{"compound": "AuRbS2", "space_group": "P4/mbm, no. 127", "system": "(101) slab, 14.5 Å slab", "method": "DFT (r2SCAN)", "γ_surf [J/m^2]": 0.7}